* a-InGaZnO4 obtained at a quenching rate of 270 K ps⁻¹, Ga atom (bonded to 5 O; 3.87 Å from the defect) at interstitial H (charge +1; as a hydroxyl; nearest metals Ga at 2.3 Å, Zn at 2.5 Å, Zn at 2.7 Å, In at 2.8 Å and In at 3.5 Å): HSE06 on r²SCAN geometries (remark: such values missed their lab check; a learned potential made the glass; includes a lasting rearrangement of the glass) C_Q(⁷¹Ga) -13.6 MHz